Calculated properties

Calculations on HfCl4 adsorbed on bare tetragonal W2N(001), of the β-Mo2N type (1.46 nm² cell, gas at 10 Pa) with transition-state theory on r²SCAN+rVV10 (remark: not checked against measurements; the slab has a lower form) yield a log10 θeq of the intact molecule at 250 °C, neglecting reactions of 0.0.
Calculations on the reaction Cl* + PH2(tBu) → PH(tBu)* + HCl (PH2(tBu) = (tert-butyl)phosphine) on Cl/Si0.5Ge0.5(100)-(2×1) (two Cl per dimer, one on each atom) (1.22 nm² supercell) with optB88-vdW//r²SCAN+rVV10 (remark: not checked against measurements; one random arrangement of the alloy; the gaseous product is hardly bound there) yield a reaction energy with the products still adsorbed, referenced to the separated reactants of 0.27 eV.
Calculations on the reaction Ru(EtCp)2 → C14H17Ru* + H* (by C-H scission; Ru(EtCp)2 = bis(ethylcyclopentadienyl)ruthenium) at a full inhibitor layer of imidazole (bound by imidazole → C3H3N2* + ½ H2; 4.4 per nm²), less one molecule per cell, on bare ruthenium(0001) (1.57 nm² slab cell, gas phase at 10 Pa) with transition-state theory on rev-vdW-DF2//r²SCAN+rVV10 (remark: not checked against measurements; assumes that the H is carried off; with estimated vibrations) yield a log10(r_net / s⁻¹) per site at 150 °C, competing reactions neglected of 2.3, a log10(r_net / s⁻¹) per site at 250 °C, competing reactions neglected of 1.6 and a log10(r_net / s⁻¹) per site at 350 °C, competing reactions neglected of 1.2.
Calculations on the reaction O-H* + HfCl4 → O-HfCl3* + HCl at a full inhibitor layer of benzoic acid (bound by PhCOOH + OH* → C7H5O2* + H2O; 3.4 per nm²) on a-SiO2 (4.1 OH/nm²) (1.45 nm² slab cell, gas phase at 10 Pa) with transition-state theory on ωB97M-V//r²SCAN+rVV10 (remark: not checked against measurements; one patch of a glass that a learned potential made; the slab has a lower form; with estimated vibrations) yield a base-10 logarithm of the unimolecular rate constant from the adsorbed state in s⁻¹ at 250 °C of -4.9.
With transition-state theory on rev-vdW-DF2//r²SCAN+rVV10, we obtain for Mo(CO)6 adsorbed on a full inhibitor layer of aniline (bound by aniline → C6H6N* + ½ H2; 2.7 per nm²), less one molecule per cell, on bare W(110) (1.48 nm² cell, gas at 10 Pa) (remark: not checked against measurements; with estimated vibrations) a log10 θeq of the intact molecule at 250 °C, neglecting reactions of -10.6.
Calculations on B2H6 adsorbed on a-HfO2 (6.7 OH/nm²) (1.19 nm² supercell) with transition-state theory on r²SCAN+rVV10 (remark: not checked against measurements; one patch of a glass that a learned potential made) yield an activation energy of non-dissociative desorption at 250 °C (Arrhenius) of 0.46 eV, a log10(A_des / s⁻¹) for molecular desorption at 250 °C of 15.3, a log10[k_des,mol (s⁻¹)] at 150 °C of 9.8, a log10[k_des,mol (s⁻¹)] at 250 °C of 10.8, a log10[k_des,mol (s⁻¹)] at 350 °C of 11.5 and a log10[k_des,mol (s⁻¹)] at 450 °C of 12.0.
Calculations on the reaction Ru(dmbd)(CO)3 → C9H9O3Ru* + H* (by C-H scission; Ru(dmbd)(CO)3 = tricarbonyl(2,3-dimethylbutadiene)ruthenium) on bare NiAl(110) (0.92 nm² cell) with r²SCAN+rVV10 (remark: other bonds change too) yield a dTS(C–H) of the bond cleaved in the reaction of 1.66 Å and a lower bound on the magnitude of the imaginary vibrational frequency at the transition state of 1133 cm^-1.
Calculations on the reaction C4H9S* → C4H8 + S* + H* at a full inhibitor layer of butanethiol (bound by BuSH → C4H9S* + ½ H2; 5.0 per nm²) on Mo(110) surface covered by half a monolayer of oxygen on triply coordinated sites in a (2×1) pattern (1.82 nm² supercell) with r²SCAN+rVV10 (remark: this method missed its lab check on layers' densities and losses) yield an Ea of 1.45 eV, an energy of reaction to the adsorbed products of 0.28 eV, a ΔEr (gaseous product desorbed) of 1.04 eV and a desorption energy E_des of the gas-phase product of 0.76 eV.